Calculations on the point defect Hg_In in cubic LiZrPdIn (F-43m) (1 in every 8 substituted) with r2SCAN meta-GGA yield a lattice constant a of 6.511 Å, a mean distance from the doped site to its 8 nearest neighbours of 2.821 Å and a change in volume per atom of 0.036 %.
With r2SCAN meta-GGA, we obtain for SrCaPI (R3m) a lattice constant a of 4.418 Å and a lattice constant c of 22.93 Å.
With r2SCAN meta-GGA, we obtain for trigonal Zr3NiCu2Al3 (P31m) a lattice constant a of 6.521 Å and a lattice constant c of 3.973 Å.
With r2SCAN meta-GGA, we obtain for the point defect Cd_Nb (3-fold site) in hexagonal perovskite Ba5Nb4O15 (1 in every 4 substituted) a lattice constant a of 5.816 Å, a lattice constant c of 12.04 Å, a mean distance from the doped site to its 3 nearest neighbours of 2.257 Å and a change in volume per atom of 2.072 %.
Calculations on trigonal La2RhPtP2 (P3m1) with r2SCAN meta-GGA yield a lattice constant a of 4.172 Å and a lattice constant c of 8.327 Å.
Calculations on In substituting for Al (site 1 of 2) in SrAl4O7 (C2/c) (1 in 16) with HSE06 hybrid DFT yield a lattice constant a of 13.19 Å, a lattice constant b of 9.113 Å, a lattice constant c of 5.573 Å, a mean distance from the doped site to its 4 nearest neighbours of 2.040 Å and a change in volume per atom of 2.011 %.
Calculations on the point defect Cl_C in monoclinic Zr2C (C2/m) (1 in every 12 substituted) with r2SCAN meta-GGA yield a lattice constant a of 5.813 Å, a lattice constant b of 3.358 Å, a lattice constant c of 5.717 Å, a mean distance from the doped site to its 6 nearest neighbours of 2.491 Å and a change in volume per atom of 0.997 %.
Calculations on the point defect Se_P in tetragonal SrAu2P (I-4m2) (1 in every 9 substituted) with r2SCAN meta-GGA yield a lattice constant a of 4.394 Å, a lattice constant c of 9.748 Å, a mean distance from the doped site to its 4 nearest neighbours of 2.730 Å and a change in volume per atom of 2.090 %.
With r2SCAN meta-GGA, we obtain for orthorhombic FeNi5B6 (Amm2) a lattice constant a of 8.913 Å, a lattice constant b of 2.912 Å and a lattice constant c of 7.313 Å.
Calculations on rhombohedral Mg2MoInO6 (R3) with r2SCAN meta-GGA yield a lattice constant a of 5.222 Å and a lattice constant c of 14.08 Å.
Calculations on tetragonal Pd2Ge (I4/mmm) with r2SCAN meta-GGA yield a lattice constant a of 3.996 Å and a lattice constant c of 6.175 Å.
With r2SCAN meta-GGA, we obtain for the point defect Sr_Ca in tetragonal Ca2PtZn3Ga4 (P-4m2) (1 in every 8 substituted) a lattice constant a of 4.216 Å, a lattice constant c of 10.66 Å, a mean distance from the doped site to its 16 nearest neighbours of 3.335 Å and a change in volume per atom of 0.868 %.
With r2SCAN meta-GGA, we obtain for the point defect P_Se (next to 2 Mo and 1 Zr) in a sheet of ZrMoSe4 (1 in every 24 substituted) a lattice constant a of 3.543 Å, a lattice constant b of 12.22 Å, a height between the outermost atoms of 3.432 Å and a change in area per atom of 1.325 %.
With HSE06 hybrid DFT, we obtain for Cs2BaSn2Te4 (C2/m) a lattice constant a of 19.70 Å, a lattice constant b of 4.564 Å and a lattice constant c of 9.788 Å.
With r2SCAN meta-GGA, we obtain for the point defect Si_O (next to 2 Mo and 1 Zn) in hexagonal Zn2Mo3O8 (P6_3mc) (1 in every 16 substituted) a lattice constant a of 5.808 Å, a lattice constant c of 10.24 Å and a mean distance from the doped site to its 3 nearest neighbours of 1.653 Å.
With HSE06 hybrid DFT, we obtain for the point defect Mg_Pb in B1 PbS (dopant: Mg, 3.7%) a lattice constant a of 5.945 Å, a mean distance from the doped site to its 6 nearest neighbours of 2.740 Å and a change in volume per atom of -1.195 %.